DFT results

[r²SCAN] Pd3In (space group Pm-3m, No. 221), iron-on-palladium substitution, 1 in every 24 substituted: density of states within about 0.4 eV of the Fermi energy = 0.569 states/eV per atom, electron spin polarization in an energy window around E_F = -14.28 %, total spin magnetic moment of the cell = 4.652 μB, largest on-site spin moment = 3.573 μB
[PBEsol] Cs2ZnF5 (space group P4/mmm, No. 123), neutral hydrogen at an interstitial site, 32 atoms/cell (remark: doubtful: the average over energy may be far from the value at the Fermi level itself, and can even change the other way): density of states within about 0.4 eV of the Fermi energy = 0.552 states/eV per atom
[LDA] delafossite PtCoO2, lutetium-on-platinum substitution, 1 in every 7 substituted: density of states within about 0.4 eV of the Fermi energy = 0.318 states/eV per atom
[rVV10] Ti3Te2 (space group I4/mmm, No. 139), neutral tellurium-site vacancy, 45 atoms/cell: density of states within about 0.4 eV of the Fermi energy = 0.980 states/eV per atom
[HSE06] TiMoNi4Si9 (space group Cm): density of states within about 0.4 eV of the Fermi energy = 0.292 states/eV per atom
[SCAN+rVV10] Ba3Zr2TaO9 (space group P-3m1, No. 164), neutral oxygen-site vacancy (next to 2 Zr), 30 atoms/cell: density of states within about 0.4 eV of the Fermi energy = 0.239 states/eV per atom
[r²SCAN+D3(BJ)] TiSn2TaSe8 (space group C2/m, No. 12), neutral tin-on-selenium antisite defect (site 3 of 4), 24 atoms/cell: density of states within about 0.4 eV of the Fermi energy = 0.375 states/eV per atom
[HSE06] Ba3MgY3Se8 (space group R-3m, No. 166), neutral selenium self-interstitial, 30 atoms/cell: density of states within about 0.4 eV of the Fermi energy = 0.226 states/eV per atom
[HSE06] LaNbSi3 (space group P63/mmc, No. 194): density of states within about 0.4 eV of the Fermi energy = 0.327 states/eV per atom
[PBEsol] NiPt2Ag5 (space group Cmmm, No. 65): density of states within about 0.4 eV of the Fermi energy = 0.834 states/eV per atom, electron spin polarization in an energy window around E_F = -14.67 %, arithmetic mean of the Voigt and Reuss shear moduli = 39.94 GPa, E_Hill = 110.7 GPa, maximum zone-centre phonon frequency ω_max of the modelled cell = 205.1 cm⁻¹, largest on-site spin moment = 0.214 μB
[TM] CoInAgCu2 (space group Cmcm, No. 63): density of states within about 0.4 eV of the Fermi energy = 0.456 states/eV per atom, electron spin polarization in an energy window around E_F = -28.52 %, largest on-site spin moment = 1.669 μB
[rev-vdW-DF2] Y2OI2 (space group C2/m): density of states within about 0.4 eV of the Fermi energy = 0.527 states/eV per atom
[HSE06] calcium disilicide (CaSi2) (space group I41/amd, No. 141), hafnium-on-calcium substitution, 1 in every 10 substituted: density of states within about 0.4 eV of the Fermi energy = 0.229 states/eV per atom
[PBEsol] Ba3YFe2O9 (space group P-3m1, No. 164): density of states within about 0.4 eV of the Fermi energy = 0.309 states/eV per atom, electron spin polarization in an energy window around E_F = -57.96 %, largest on-site spin moment = 1.928 μB
[HSE06] Ti2Se (space group C2/m, No. 12): density of states within about 0.4 eV of the Fermi energy = 0.527 states/eV per atom
[r²SCAN+SOC] SrLaAg10 (space group Pmmm, No. 47), gold-on-silver substitution (site 2 of 5), 1 in every 20 substituted: density of states within about 0.4 eV of the Fermi energy = 0.476 states/eV per atom
[HSE06] CaMg8Al4 (space group C2/m, No. 12), neutral calcium-on-magnesium antisite defect (14-fold site), 26 atoms/cell: density of states within about 0.4 eV of the Fermi energy = 0.353 states/eV per atom
[optB88-vdW] Sn7GeSi6 (space group R3m, No. 160), lead-on-tin substitution (site 6 of 7), 1 in every 21 substituted: density of states within about 0.4 eV of the Fermi energy = 0.146 states/eV per atom
[r²SCAN] Hf2VS4Te2, chlorine-on-sulfur substitution (next to 1 Hf and 2 V) in a sheet, 1 in every 12 substituted: density of states within about 0.4 eV of the Fermi energy = 0.255 states/eV per atom, electron spin polarization in an energy window around E_F = 62.76 %, largest on-site spin moment = 1.701 μB
[r²SCAN+rVV10] Ba3Ga2Ge2 (space group Immm), Sn substituting for Ga, 1 in 10: density of states within about 0.4 eV of the Fermi energy = 0.376 states/eV per atom
[PBEsol] HfTa4Ti3Si4 (space group Amm2, No. 38): density of states within about 0.4 eV of the Fermi energy = 0.591 states/eV per atom, arithmetic mean of the Voigt and Reuss shear moduli = 126.8 GPa, E_Hill = 310.0 GPa, maximum zone-centre phonon frequency ω_max of the modelled cell = 434.4 cm⁻¹, mixing energy relative to TaTiSi and HfTaSi in the P4/mbm structure = 4.941 meV atom⁻¹, Poisson's ratio ν_H in the Hill approximation = 0.223
[HSE03] Nb8V2Mo (space group C2/m, No. 12): density of states within about 0.4 eV of the Fermi energy = 1.119 states/eV per atom
[AM05] phi-AgIn2 (space group I4/mcm), Ga substituting for Ag, 1 in 8: density of states within about 0.4 eV of the Fermi energy = 0.368 states/eV per atom
[r²SCAN+rVV10] MnCuZn6 (space group P4/mmm, No. 123), neutral copper-site vacancy, 32 atoms/cell: density of states within about 0.4 eV of the Fermi energy = 0.299 states/eV per atom, electron spin polarization in an energy window around E_F = -27.39 %, total spin magnetic moment of the cell = 14.38 μB, largest on-site spin moment = 3.775 μB
[r²SCAN] TiMo11 (space group Cmmm): density of states within about 0.4 eV of the Fermi energy = 0.535 states/eV per atom
[LDA] Ir5Co9 (space group P3m1): density of states within about 0.4 eV of the Fermi energy = 1.228 states/eV per atom, electron spin polarization in an energy window around E_F = -6.39 %, largest on-site spin moment = 1.713 μB
[r²SCAN] Ba3Sc2BiO9 (space group P-3m1, No. 164), neutral scandium-on-barium antisite defect (site 1 of 2), 30 atoms/cell: density of states within about 0.4 eV of the Fermi energy = 0.461 states/eV per atom
[r²SCAN] Ca2Au3Ag (space group Fmmm): density of states within about 0.4 eV of the Fermi energy = 0.331 states/eV per atom
[MS-PBEl] L12 NbRu3, zirconium-on-ruthenium substitution, 1 in every 24 substituted: density of states within about 0.4 eV of the Fermi energy = 1.051 states/eV per atom
[optB88-vdW] Hf9Zr3N5F (space group Cm, No. 8), intermediate pair configuration: density of states within about 0.4 eV of the Fermi energy = 0.610 states/eV per atom
[HSE06] Sc6PdSi2 (space group P31m, No. 157), germanium-on-silicon substitution, 1 in every 6 substituted (remark: doubtful: the cells may differ in a second way, such as a distortion that only some of them made, so their differences needn't come from the stated change): density of states within about 0.4 eV of the Fermi energy = 0.758 states/eV per atom
[PBEsol] YNb2Ge2 (space group Fmmm, No. 69) (remark: doubtful: it relaxed to a cell whose proportions differ from the given one's by over 8%): density of states within about 0.4 eV of the Fermi energy = 0.335 states/eV per atom